compound; system; method; length of the new H-Si bond in the product [Å]
(2×1) phase of Cl-covered Si(001); "reaction GeH4(g) + Cl* → H* + GeH3Cl(g) (exchange with a surface group; the two bonds swap partners) at a surface Si atom, 2.36 nm² cell"; r2SCAN+rVV10; 1.49